First-principles data

- wurtzite Al0.67Sc0.33N alloyed with Ga at 16.7% of the cation sites, film orientation (0001), -1% biaxial strain, Al24Sc16Ga8N48 simulation cell, one quasi-random structure: r²SCAN (remark: the same calculation in r2SCAN+rVV10 missed its lab check) ε_xx^∞ (x ⊥ c) 5.12, ion-clamped dielectric constant parallel to c 5.34
- wurtzite-type AlN with calcium substituted on 16.7% and zirconium on 16.7% of the cation sites, film orientation (0001), -1% biaxial strain, Al32Ca8Zr8N48 simulation cell, one quasi-random structure: LDA (remark: the same calculation in r2SCAN+rVV10 missed its lab check) ε_xx^∞ (x ⊥ c) 5.56, ion-clamped dielectric constant parallel to c 5.74
- wurtzite-type AlN with magnesium substituted on 25% and titanium on 25% of the cation sites, zero stress, one Al24Mg12Ti12N48 special quasirandom structure (SQS): r²SCAN (remark: the same calculation in r2SCAN+rVV10 missed its lab check) ε_xx^∞ (x ⊥ c) 5.22, ion-clamped dielectric constant parallel to c 5.51
- wurtzite-type GaN with zinc substituted on 8.33% and silicon on 8.33% of the cation sites, film orientation (0001), +2% biaxial strain, Ga40Zn4Si4N48 simulation cell, one quasi-random structure: r2SCAN+rVV10 (remark: this method missed its lab check) ε_xx^∞ (x ⊥ c) 5.52, ion-clamped dielectric constant parallel to c 5.57
- wurtzite AlN alloyed with La at 33.3% of the cation sites, film orientation (0001), 0% biaxial strain, Al32La16N48 simulation cell, one quasi-random structure: LDA (remark: the same calculation in r2SCAN+rVV10 missed its lab check) ε_xx^∞ (x ⊥ c) 6.67, ion-clamped dielectric constant parallel to c 6.60
- wurtzite Al0.75Sc0.25N doped with O (6.25% of anion sites), charge-compensated by cation vacancies (2.08% of cation sites), film orientation (0001), +3% biaxial strain, Al35Sc12N45O3 simulation cell, one quasi-random structure: GGA-PBEsol (remark: the same calculation in r2SCAN+rVV10 missed its lab check) ε_xx^∞ (x ⊥ c) 5.13, ion-clamped dielectric constant parallel to c 5.38
- wurtzite AlN with Cr on 4.17% of the cation sites, stress-free, one quasi-random Al46Cr2N48 cell: r2SCAN+rVV10 (remark: this method missed its lab check) ε_xx^∞ (x ⊥ c) 4.42, ion-clamped dielectric constant parallel to c 4.61
- wurtzite GaN with B on 4.17% of the cation sites, stress-free, one quasi-random Ga46B2N48 cell: r2SCAN+rVV10 (remark: this method missed its lab check) ε_xx^∞ (x ⊥ c) 5.38, ion-clamped dielectric constant parallel to c 5.55
- wurtzite AlN with Gd on 4.17% of the cation sites, stress-free, one quasi-random Al46Gd2N48 cell: HSE (remark: the same calculation in r2SCAN+rVV10 missed its lab check) ε_xx^∞ (x ⊥ c) 4.28, ion-clamped dielectric constant parallel to c 4.44
- wurtzite-type AlN with zinc substituted on 8.33% and titanium on 8.33% of the cation sites, film orientation (0001), 0% biaxial strain, Al40Zn4Ti4N48 simulation cell, one quasi-random structure: LDA (remark: the same calculation in r2SCAN+rVV10 missed its lab check) ε_xx^∞ (x ⊥ c) 5.04, ion-clamped dielectric constant parallel to c 5.51
- wurtzite GaN alloyed with Sc at 8.33% of the cation sites, film orientation (0001), +1% biaxial strain, Ga44Sc4N48 simulation cell, one quasi-random structure: r2SCAN+rVV10 (remark: this method missed its lab check) ε_xx^∞ (x ⊥ c) 5.56, ion-clamped dielectric constant parallel to c 5.67
- wurtzite AlN with Si on 6.25% of the cation sites and compensating vacancies on 2.08% of the cation sites, (0001) film at 0% biaxial strain, one quasi-random Al44Si3N48 cell: LDA (remark: the same calculation in r2SCAN+rVV10 missed its lab check) ε_xx^∞ (x ⊥ c) 4.47, ion-clamped dielectric constant parallel to c 4.68
- wurtzite ZnO alloyed with Be at 8.33% of the cation sites, film orientation (0001), 0% biaxial strain, Zn44Be4O48 simulation cell, one quasi-random structure: r²SCAN (remark: the same calculation in r2SCAN+rVV10 missed its lab check) ε_xx^∞ (x ⊥ c) 4.14, ion-clamped dielectric constant parallel to c 4.21
- wurtzite Al0.67Sc0.33N alloyed with Y at 16.7% of the cation sites, film orientation (0001), -3% biaxial strain, Al24Sc16Y8N48 simulation cell, one quasi-random structure: r²SCAN (remark: the same calculation in r2SCAN+rVV10 missed its lab check) ε_xx^∞ (x ⊥ c) 5.37, ion-clamped dielectric constant parallel to c 5.50
- wurtzite Zn0.67Mg0.33O with 2.08% uncompensated vacancies on the oxygen sublattice, zero stress, one Zn32Mg16O47 special quasirandom structure (SQS): GGA-PBEsol (remark: the same calculation in r2SCAN+rVV10 missed its lab check) ε_xx^∞ (x ⊥ c) 4.19, ion-clamped dielectric constant parallel to c 4.28
- wurtzite-type GaN with zinc substituted on 16.7% and silicon on 16.7% of the cation sites, film orientation (0001), -2% biaxial strain, Ga32Zn8Si8N48 simulation cell, one quasi-random structure: LDA (remark: the same calculation in r2SCAN+rVV10 missed its lab check) ε_xx^∞ (x ⊥ c) 5.50, ion-clamped dielectric constant parallel to c 5.85
- wurtzite-type GaN with magnesium substituted on 4.17% and tantalum on 2.08% of the cation sites, zero stress, one Ga45Mg2TaN48 special quasirandom structure (SQS): r2SCAN+rVV10 (remark: this method missed its lab check) ε_xx^∞ (x ⊥ c) 5.43, ion-clamped dielectric constant parallel to c 5.61
- wurtzite-type AlN with magnesium substituted on 16.7% and titanium on 16.7% of the cation sites, film orientation (0001), -3% biaxial strain, Al32Mg8Ti8N48 simulation cell, one quasi-random structure: GGA-PBEsol (remark: the same calculation in r2SCAN+rVV10 missed its lab check) ε_xx^∞ (x ⊥ c) 5.39, ion-clamped dielectric constant parallel to c 5.73
- wurtzite-type GaN with calcium substituted on 16.7% and hafnium on 16.7% of the cation sites, film orientation (0001), 0% biaxial strain, Ga32Ca8Hf8N48 simulation cell, one quasi-random structure: r²SCAN (remark: the same calculation in r2SCAN+rVV10 missed its lab check) ε_xx^∞ (x ⊥ c) 5.76, ion-clamped dielectric constant parallel to c 5.88
- wurtzite-type AlN with boron substituted on 16.7% and gadolinium on 16.7% of the cation sites, zero stress, one Al32B8Gd8N48 special quasirandom structure (SQS): LDA (remark: the same calculation in r2SCAN+rVV10 missed its lab check) ε_xx^∞ (x ⊥ c) 5.53, ion-clamped dielectric constant parallel to c 5.57
- wurtzite GaN with Be on 8.33% of the cation sites and Zr on 8.33% of the cation sites, stress-free, one quasi-random Ga40Be4Zr4N48 cell: LDA (remark: the same calculation in r2SCAN+rVV10 missed its lab check) ε_xx^∞ (x ⊥ c) 6.00, ion-clamped dielectric constant parallel to c 6.23
- wurtzite AlN co-doped with 12.5% Mg and 12.5% Hf on the cation sublattice, with the dopants restricted to every other basal plane, fully relaxed Al36Mg6Hf6N48 supercell: GGA-PBEsol (remark: the same calculation in r2SCAN+rVV10 missed its lab check) ε_xx^∞ (x ⊥ c) 5.10, ion-clamped dielectric constant parallel to c 5.31
- wurtzite-type AlN with zinc substituted on 16.7% and silicon on 16.7% of the cation sites, film orientation (0001), -2% biaxial strain, Al32Zn8Si8N48 simulation cell, one quasi-random structure: r²SCAN (remark: the same calculation in r2SCAN+rVV10 missed its lab check) ε_xx^∞ (x ⊥ c) 4.41, ion-clamped dielectric constant parallel to c 4.66
- wurtzite Al0.75Sc0.25N with compensating vacancies on 2.08% of the cation sites and compensating vacancies on 2.08% of the N sites, stress-free, one quasi-random Al35Sc12N47 cell: r²SCAN (remark: the same calculation in r2SCAN+rVV10 missed its lab check) ε_xx^∞ (x ⊥ c) 4.80, ion-clamped dielectric constant parallel to c 5.07